Task: estimate the r²SCAN on r²SCAN+rVV10 geometries result for a surface Ru atom (bonded to 9 Ru, and to O and C of the adsorbate; 1.2 Å below the adsorbate-free surface's top heavy atom; one of 3 alike) beside intact adsorbed W(CO)6 on (2×2)-O/Ru(0001) (0.25 ML, hcp hollow) (coverage 0.99 per nm²) (remark: at best metastable, as a reacted form is lower).
Answer: initial-state Bader charge of Ru (no core hole) 0.20 e and Q$_{Bader}$ of Ru (final state, incl. core-hole charge) -0.12 e